Computed values

Nb4InC2Sb (space group P-6m2, hexagonal) / r2SCAN / second-order elastic constant C11 285 GPa / second-order elastic constant C12 88.6 GPa / second-order elastic constant C13 127 GPa / second-order elastic constant C33 293 GPa / second-order elastic constant C44 111 GPa
BaCu2Ge3O9·H2O (space group Cmcm, orthorhombic) / r2SCAN / shear modulus 48.1 GPa / Young's modulus of elasticity 124 GPa / Poisson's ratio σ 0.29 / calculated density 5.10 g/cc / bulk modulus B 92.2 GPa / elastic anisotropy (universal index) 0.40
ZnZr2F11 (space group C2/c, monoclinic) / r2SCAN / enthalpy of formation -3.37 eV/atom
Hg2CdO2(SO4) (space group P-1, triclinic) / r2SCAN / formation energy relative to the convex hull 0.0 meV per atom / cohesion energy 3.31 eV/atom / calculated density 7.21 g/cc / formation energy per atom including spin-orbit coupling -1.112 eV/atom
RbRa2Fe2F9 (space group P1, triclinic) / HSE06 / calculated direct gap Eg^dir 4.00 eV / calculated SOC-corrected band gap 3.96 eV
KCePuS4 (space group Imma) / r2SCAN+rVV10 / V/N 30.3 A^3/atom
La2TlGe2 (space group P4/mbm, tetragonal) / r2SCAN / Im ε_inter at ħω = 3 eV 14 / Im ε_inter at ħω = 5 eV 8.2
Ba2Ca3Pd4 (space group P2_1/c, monoclinic) / r2SCAN / electronic DOS at the Fermi energy 0.40 per eV per atom
Pt2Ag2Au3 (space group C2/m, monoclinic) / r2SCAN / real part ε1 of the complex permittivity for 633 nm light -8.6 / dielectric loss factor ε″ at 633 nm wavelength 17
Ti6ZnAl (space group P4/mmm, tetragonal) / r2SCAN / Im ε_inter at ħω = 3 eV 17 / Im ε_inter at ħω = 5 eV 7.7
TlAgSbBr5 (space group C2/c, monoclinic) / r2SCAN+rVV10 / enthalpy of formation -0.64 eV/atom
NiGeSe (space group Pca2_1, orthorhombic) / r2SCAN / λ at the reflectance dip 460 nm / reflectance at the dip 54 %
ScFeRhIr (space group F-43m, cubic) / r2SCAN + spin-orbit coupling / spin magnetization 0.91 T
In4SbSe3 (space group I4/mmm) / r2SCAN+rVV10 / centroid of the occupied Sb 5p PDOS (EF = 0) -3.25 eV / Se 4p orbital occupancy per atom 4.5 / centroid of the occupied Se 4p PDOS (EF = 0) -3.65 eV
NiPdTaTe3 (space group P2_1/m, monoclinic) / r2SCAN+rVV10 / second-order elastic constant C11 38.5 GPa / second-order elastic constant C12 29.3 GPa / second-order elastic constant C13 23.3 GPa / second-order elastic constant C22 76.8 GPa / second-order elastic constant C23 40.7 GPa / second-order elastic constant C33 84.1 GPa
Y7Ga3N2 (space group Cmmm, orthorhombic) / r2SCAN / intensity reflection coefficient at 450 nm 52 % / intensity reflection coefficient at 550 nm 51 % / intensity reflection coefficient at 633 nm 53 % / intensity reflection coefficient at 650 nm 53 %